Computed values

| Compound | Space group | System | Functional | Remark | Result |
|---|---|---|---|---|---|
| RbCa4P2As | P4/mmm | - | MS1 | - | electron effective mass m* 0.49 m₀ |
| SrZn2SiAs | I4mm | - | r²SCAN | - | product of resistivity and electron mean free path along the c direction 9.562 10⁻¹⁶ Ω m² |
| B2NP | Pmn21 | - | r²SCAN | - | theoretical E_gap 0.62 eV |
| mercury gallium bromide HgGaBr4 | P-1 | - | B1WC | - | theoretical E_gap 3.41 eV |
| Hf3S3Se2Te | P3m1 | - | vdW-DF3-opt2 | - | enthalpy of formation -1.45 eV per atom |
| Sc3Ru2Cd | P4/mmm | - | PBEsol | without LO-TO splitting | maximum zone-center phonon frequency (no LO-TO splitting) 307 cm^-1 |
| calcium beryllium arsenide CaBe5As4 | P-3m1 | - | HSE06 | - | theoretical E_gap 0.86 eV |
| Sn2SiS2Se4 | P3m1 | - | HSE06+D3(BJ) | - | theoretical E_gap 0.81 eV |
| Ni6Ge2Si | P-62m | (0001)-plane biaxial strain: -2% | PBEsol | - | DOS within ~0.2 eV of EF 0.298 states/eV per atom; E_strain 0.751 meV per atom; average of the two in-plane principal stresses (tension taken as positive) -0.616 GPa |
| La2GeSi | Amm2 | - | PBEsol | - | bulk modulus K 70 GPa |
| In-Y-Au-Ag compound InYAuAg | F-43m | - | PBEsol | doubtful | avg. Fermi velocity vF 7.631 10⁵ m/s |
| tin silicide Sn5Si3 | Cm | - | PET-OMat-S (machine-learned potential) | - | enthalpy of formation 0.14 eV per atom |